Computed values

hexagonal GaN, cadmium–lithium complex (Cd_Ga–Li_i), charge +1, spin 1/2, about Cs symmetry, nucleus: Ga with 4 N at 1.92 to 2.00 Å and 1 Li at 2.41 Å, 5.25 Å from the atom with the most spin, mean of 2 alike by hybrid DFT (HSE06) (remark: the isotropic part lacks core polarization) => ⁶⁹Ga isotropic hyperfine coupling -20.7 MHz, dipolar hyperfine coupling T(⁶⁹Ga) (A∥ = A_iso + 2T) 2.09 MHz
reaction WCp2* + H* → W(Cp)* + CpH* on W(110) by harmonic transition-state theory on optB88-vdW//rev-vdW-DF2 (remark: the same calculation in rev-vdW-DF2 missed its lab check on barriers; an adsorbate's ring lies on the surface, and has nearly left its metal; the saddle is only one stage's, and another may be higher; DFT didn't follow the whole path) => common logarithm of the rate constant of the forward reaction in s⁻¹ per site, at 200 °C and unit coverages -7.6, common logarithm of the rate constant of the forward reaction in s⁻¹ per site, at 300 °C and unit coverages -4.1, common logarithm of the rate constant of the forward reaction in s⁻¹ per site, at 400 °C and unit coverages -1.6
single Rh adatom at a triangular-microfacet step edge (B step) on the (111) face of Pd by RPBE (remark: the same calculation in r2SCAN+rVV10 missed its lab check on metal adatoms; the adatom is metastable, as it's lower once it enters or rearranges the surface; the slab's magnetism may be an artefact) => adatom adsorption energy at the lower step edge, referenced to the isolated atom (negative if bound) -3.835 eV
m-HfO2, technetium at the hafnium position, charge +2, spin 1/2, about C1 symmetry, nucleus: Hf with 7 O at 2.04 to 2.25 Å, 3.42 Å from the atom with the most spin by r²SCAN on HSE06 geometries (remark: hardly checked against measurements for such a metal; the isotropic part lacks core polarization) => isotropic hyperfine coupling constant of ¹⁷⁷Hf 20.8 MHz, dipolar ¹⁷⁷Hf hyperfine coupling constant T (A∥ = a_iso + 2T) 1.68 MHz
gaseous AsH2(NHMe), name: (methylamino)arsine by binary-encounter-Bethe (BEB) theory on G0W0 levels//ωB97X-D3(BJ) (remark: not checked against measurements) => total electron impact ionisation cross-section at 70 eV 10.6 Å², total electron impact ionisation cross-section at 100 eV 10.1 Å², total electron impact ionisation cross-section at 200 eV 7.74 Å², total electron impact ionisation cross-section at 500 eV 4.42 Å², total electron impact ionisation cross-section at 1000 eV 2.65 Å²
amorphous indium zinc oxide with an atomic In:Zn ratio of 1:2, O atom (bonded to 1 In and 3 Zn; 2.79 Å from the defect) at an O vacancy with one H 2.9 Å away (charge -1; as H on metal; the missing O was bonded to 4 Zn; the metals nearest to the vacant site are Zn at 1.5 Å, Zn at 1.6 Å, Zn at 1.8 Å, Zn at 2.3 Å and Zn at 3.2 Å) by DFT (r2SCAN) (remark: such values missed their lab check; a learned potential made the glass; it may ionize in a larger cell; metals trap two of the electrons, and in HSE06 such forms are almost never as stable as charge +1) => NQCC C_Q for ¹⁷O 1.62 MHz, electric-field-gradient (EFG) asymmetry η 0.51
H_i close to the Si(001)–Si2N2O boundary, 8.4 Å into the Si from interface 1, bonded to 2 Si at charge +1, bonded to 1 Si at charge -1 by hybrid DFT (HSE06) (remark: one site in one model) => total spin magnetization in charge state 0 1 Bohr magnetons, shortest bond length of the H atom, to Si, charge state 0 1.629 Å, Q(H) from IAO analysis, charge state 0 -0.11 e, peak single-atom spin from Hirshfeld population analysis, on Si, in the 0 charge state 0.17 Bohr magnetons
amorphous indium gallium oxide with an atomic In:Ga ratio of 1:5, 60 Ga atoms, defect-free, quenched sample 6 by DFT (r2SCAN) (remark: not checked against measurements; a learned potential made the glass) => atom-to-atom spread (1σ) of the initial-state Ga 1s shift 0.29 eV, minimum minus mean Ga 1s binding energy in the initial-state approximation -0.73 eV, maximum ΔEB(Ga 1s) (initial-state, relative to the atoms' mean) 0.55 eV
the reaction Al(CH3)2Cl* → Al(CH3)Cl* + CH3* on Al/Ni-terminated NiAl(110) precovered with 3.0 Me-amd per nm², 1.64 nm² cell, Me-amd: N,N'-dimethylacetamidinate by harmonic transition-state theory on rev-vdW-DF2 (remark: this method missed its lab check on clean surfaces' barriers; may be too fast, as any rise to the separated fragments isn't counted) => log10(kf/s⁻¹) at 200 °C 2.5, log10(kf/s⁻¹) at 300 °C 3.9, log10(kf/s⁻¹) at 400 °C 4.8
α-Al2O3 [R-3c], interstitial copper, net spin 2 μB at charge +3 and 1 μB at charge +2 by HISS => mass-weighted atomic displacement between the relaxed +3 and +2 charge states 1.34 amu^½ Å, largest shift in atomic position between the relaxed +3 and +2 charge states 0.16 Å
amorphous In-Ga-O (In:Ga = 3:1) containing one interstitial O2 molecule, at a site beside a void where it rests at charge 0 as a triplet O2 molecule, with O bonded to no metal, and O bonded to no metal, Fermi level at the conduction band minimum, against O2 gas by DFT (r2SCAN) (remark: a learned potential made the glass; not checked against measurements, and a related check on crystals missed; without dispersion; one site in one model) => defect formation energy, q = 0 1.19 eV, defect formation energy, q = -1 0.99 eV, defect formation energy, q = -2 0.87 eV
ordered In0.25Al0.75P [P-43m], potassium at the indium position, an ordered alloy by DD-RSH-CAM (remark: a further charge may be stable) => most positive stable charge 3 e, lowest stable charge state -2 e
cassiterite (SnO2), indium–niobium complex (In_Sn–Nb_Sn), in its lowest form at each charge by DFT (r2SCAN) (remark: not checked against measurements) => lowest eigenvalue of the elastic dipole tensor in charge state 0 (positive for lattice expansion) 1.9 eV, median of the three elastic dipole tensor eigenvalues for the defect with charge 0 (positive when the crystal tends to expand) 1.9 eV, maximum eigenvalue of the elastic dipole tensor Pij for q = 0 (positive = expansive) 3.5 eV
TiSi2 [Cmcm], free-standing 2.93 nm thick (010) film, 21 atomic layers, both faces Si-terminated and cut 1.99 Å above the next Ti layer, 300 K, current along [100] by DFT (r2SCAN) (remark: not checked against measurements) => ballistic electrical conductance per unit transverse length 15.5 G₀/nm, ballistic Landauer conductance per cross-sectional area G/A 0.411 ×10¹⁵ S/m², bulk-normalized ballistic conductance per area 1.13, σ/σ_bulk in the constant relaxation time approximation with τ = τ_bulk 1.08
TiTaN2 [I41/amd], Pt migration by the vacancy mechanism, an ordered alloy, on N's site, paired with a vacancy of N by PBEsol on r²SCAN geometries (remark: not checked against measurements; activation energies built on it missed their lab check) => migration barrier Em (∥ [010]) 2.94 eV, upper bound on the 3D migration barrier 3.01 eV, highest transition-state energy among the impurity hops, referenced to the ground-state impurity–vacancy complex 1.99 eV
a 6-layer stack of WSe2 in AbA BcB CaC AbA BcB AbA stacking, sites lettered from the bottom, anions in capitals by optB86b-vdW (remark: not checked against measurements) => lattice parameter fixed to that of the isolated monolayer 3.297 Å, electrostatic potential offset between vacuum plateaus (top minus bottom) -151.7 mV, out-of-plane 2D polarization (positive upward) -1.343 pC/m